Calculations on hexagonal KCaCO₃F (space group P6̄m2, No. 187) (biaxially strained by +2% in the (0001) plane) with DFT-r2SCAN yield a strain-induced change in total energy of 3.792 meV/atom and an avg. in-plane stress (+ = tension) of 2.402 GPa.